First-principles data

SbVSe4, free-standing 2D crystal, uniaxially strained in-plane by +0.8%, normal to a shortest lattice vector; DFT (LDA); E_vac − E_F 5.34 eV
PtSTe, sheet; DFT-PBEsol (remark: doubtful); E_vac − E_F 4.03 eV
Ta3NbS8, sheet, +3% biaxial strain in its plane; DFT (LDA); E_vac − E_F 6.28 eV
NiPS3 (nickel thiophosphate), free-standing 2D crystal, in-plane strain: +4.5%, biaxial; DFT-PBEsol (remark: doubtful); E_vac − E_F 5.28 eV
NbWS2Se2, free-standing 2D crystal, in-plane strain: +1.5%, biaxial; DFT-PBE (remark: doubtful); E_vac − E_F 5.31 eV
ordered NbSe0.5Te1.5, free-standing 2D crystal, -0.8% uniaxial strain along the shortest lattice vector; DFT (LDA) (remark: doubtful); E_vac − E_F 5.28 eV
ReSSe, free-standing 2D crystal; r2SCAN+SOC; E_vac − E_F 4.57 eV
WReS4, free-standing 2D crystal, uniaxially strained in-plane by -1%, normal to a shortest lattice vector; PBE+rVV10L; E_vac − E_F 4.30 eV
ReMoO6, free-standing 2D crystal, at the lattice parameters of WMoO6; DFT-PBE (remark: doubtful); E_vac − E_F 6.07 eV
TaMoS2Se2, free-standing 2D crystal; DFT-PBEsol; E_vac − E_F 5.69 eV
ordered TiSe0.25S1.75, free-standing 2D crystal, ε_xx = +1.5%, other strain components zero, x ∥ shortest lattice vector; DFT (LDA); E_vac − E_F 5.79 eV
SnSeTe, free-standing 2D crystal; PW91 (remark: doubtful); E_vac − E_F 5.09 eV
VSe2 (vanadium diselenide), free-standing 2D crystal, in-plane strain: +2.4%, biaxial; DFT-PBEsol (remark: not the ground state); E_vac − E_F 5.09 eV
PdTaVS6, free-standing 2D crystal; DFT-PBEsol; E_vac − E_F 5.29 eV
WTiSe3Te, free-standing 2D crystal, in-plane strain: -1.5%, biaxial; revPBE (remark: doubtful); E_vac − E_F 5.27 eV
NiSe, sheet, +2% biaxial strain in its plane; revPBE; E_vac − E_F 4.54 eV
IrO2 (iridium dioxide), free-standing 2D crystal, in-plane strain: +2%, biaxial; DFT-PBEsol; E_vac − E_F 6.30 eV
TaWS2Se2, free-standing 2D crystal; DFT-r2SCAN (remark: doubtful); E_vac − E_F 5.86 eV
ordered MoNbSe1.5Te2.5, free-standing 2D crystal; DFT-r2SCAN (remark: doubtful); E_vac − E_F 4.89 eV
NbOS, free-standing 2D crystal, in-plane strain: -2.4%, biaxial; DFT-PBE (remark: doubtful); E_vac − E_F 5.89 eV
ZrSnSe4, free-standing 2D crystal, at the lattice parameters of TiSnSe4; PBE+SOC; E_vac − E_F 5.84 eV
ordered HfTe1.5S1.5, free-standing 2D crystal, in-plane strain: +2%, biaxial; DFT-PBEsol; E_vac − E_F 4.65 eV
ordered NbSeS0.5Te0.5, free-standing 2D crystal, uniaxially strained in-plane by +2%, normal to a shortest lattice vector; DFT-r2SCAN (remark: doubtful); E_vac − E_F 5.37 eV
SnZr2TeS2Se3, free-standing 2D crystal; DFT-HSE06 (remark: doubtful: this k-mesh is coarse for a metal); E_vac − E_F 5.35 eV